Calculated properties

LaPd6Al (P4/mmm); DFT (r2SCAN); product of resistivity and electron mean free path along the least favourable axis: 24.8 ×10⁻¹⁶ Ω m²
CrMn3Rh12 (P4/mmm); DFT (r2SCAN); magnetisation μ<sub>0M</sub>: 0.12 T; Fermi-level spin polarization: -5 %
BiGaO<sub>3</sub> (bismuth gallium oxide) (R-3); r2SCAN+rVV10; K/G: 1.53; compressional wave velocity: 3.58 km/s; transverse wave speed c<sub>T</sub>: 2.11 km/s; Debye sound velocity v<sub>D</sub>: 2.34 km/s; Θ<sub>D</sub>: 286 K; minimum lattice thermal conductivity: 0.73 W/(m·K)
Sr2ZnNpS5 (Cmc21); DFT (r2SCAN); occupied S 3p band center relative to the valence band maximum: -1.94 eV
Ag<sub>2</sub>MnGeTe<sub>4</sub> (I-42m); hybrid DFT (HSE06); calculated min. direct gap: 0.76 eV
AgHIBr (R3m); r2SCAN+rVV10; cell volume per atom: 29.9 Å^3/atom
Y<sub>3</sub>RhIr<sub>2</sub>In<sub>2</sub>Ge (Amm2); DFT (r2SCAN); heat of formation: -0.86 eV/atom
Ce<sub>4</sub>PaO<sub>10</sub> (cerium protactinium oxide) (I4/mmm); DFT (r2SCAN); intraband plasma frequency: 0.65 eV; √⟨v_F²⟩: 0.59 ×10⁵ m/s; figure of merit ρ<sub>0λ</sub>: 74.7 ×10⁻¹⁶ Ω m²; minimum plasma frequency: 0.28 eV; ħω_p (max): 0.77 eV; figure of merit ρλ along the optimal transport axis: 52.6 ×10⁻¹⁶ Ω m²